Computed values

1. TiSi (titanium monosilicide) (space group Pnma, no. 62), bound Ar–vacancy pair, with the vacancy on the Si site,, Ar adjacent to 5 Ti and 2 Si: r2SCAN meta-GGA (remark: not checked against measurements; the small cell strains the interstitial, raising its energy) binding energy of interstitial argon to the vacancy excluding ZPE (positive for attraction) 5.94 eV, interstitial Ar–vacancy binding energy including zero-point energy (positive = attractive) 5.95 eV
2. Ta (tantalum metal) (space group Im-3m, no. 229), Ar–vacancy complex, Ar adjacent to 9 Ta: PBEsol on rescaled r2SCAN geometries (remark: not checked against measurements) binding energy of interstitial argon to the vacancy excluding ZPE (positive for attraction) 4.58 eV, zero-point-corrected vacancy binding energy E_bind of interstitial Ar (ZPE from r2SCAN, positive when binding is favorable) 4.61 eV
3. Ti₂AlC (space group P6₃/mmc, no. 194), bound Ar–vacancy pair, with the vacancy on the Al site,, Ar adjacent to 6 Ti and 6 Al: r2SCAN+rVV10 on rescaled r2SCAN geometries (remark: not checked against measurements) binding energy of interstitial argon to the vacancy excluding ZPE (positive for attraction) 3.76 eV, zero-point-corrected vacancy binding energy E_bind of interstitial Ar (ZPE from r2SCAN, positive when binding is favorable) 3.77 eV
4. TiSi2 (space group Fddd), Ar trapped at a vacancy of Ti, Ar next to 4 Ti and 10 Si, one Si atom moved from its own site to a site of Ti: r2SCAN meta-GGA (remark: not checked against measurements; the small cell strains the interstitial, raising its energy) binding energy of interstitial argon to the vacancy excluding ZPE (positive for attraction) 2.97 eV, interstitial Ar–vacancy binding energy including zero-point energy (positive = attractive) 2.97 eV